| formula | space group | method | result | observed |
|---|---|---|---|---|
| Ag2MgI4 | I-42m | HSE06 hybrid DFT | computed direct gap Eg^dir 3.44 eV | - |
| Sr2Lu2O5 | P21/m | r2SCAN meta-GGA | computed direct gap Eg^dir 3.42 eV | - |
| W2MoN6 | P-62m | HSE06 hybrid DFT | computed direct gap Eg^dir 1.77 eV | - |
| HfNb2O7 | C2/c | r²SCAN+rVV10 | computed direct gap Eg^dir 3.49 eV | - |
| molybdenum(III) bromide (MoBr3) | R-3c | HSE06+D3 | computed direct gap Eg^dir 2.34 eV; mass density 5.56 g/cm3 | MoBr3 (hexagonal, P63/mcm): density = 4.89 g/cm³ (298 K) |
| barium sulphate (BaSO4) | F-43m | HSE06 hybrid DFT | computed direct gap Eg^dir 6.16 eV; computed fundamental gap including spin–orbit effects 6.15 eV | - |
| HfP2S6 | R3 | r²SCAN+rVV10 | computed direct gap Eg^dir 2.33 eV | - |
| MgTi3O4 | C2/m | r²SCAN+U | computed direct gap Eg^dir 0.48 eV | - |
| ScZr3O3N3 | R-3 | HSE06 hybrid DFT | computed direct gap Eg^dir 3.63 eV; computed fundamental gap including spin–orbit effects 3.55 eV | - |
| Li2BiIO5 | P-1 | r2SCAN meta-GGA | computed direct gap Eg^dir 2.39 eV | - |
| Sr3BiO5 | P1 | r2SCAN meta-GGA | computed direct gap Eg^dir 2.24 eV | - |
| Mg3SbP | Pnma | r²SCAN+rVV10 | computed direct gap Eg^dir 0.65 eV | - |
| Li8AsCl5 | P-6m2 | HSE06 hybrid DFT | computed direct gap Eg^dir 2.59 eV; computed fundamental gap including spin–orbit effects 2.50 eV | - |
| RhVS3 | R3m | r²SCAN+rVV10 | computed direct gap Eg^dir 0.43 eV | - |
| Cs18CrAs14O4I10 | P1 | HSE06 hybrid DFT | computed direct gap Eg^dir 1.11 eV | - |
| Sn2Si | P63/mcm | r2SCAN meta-GGA | computed direct gap Eg^dir 0.28 eV | - |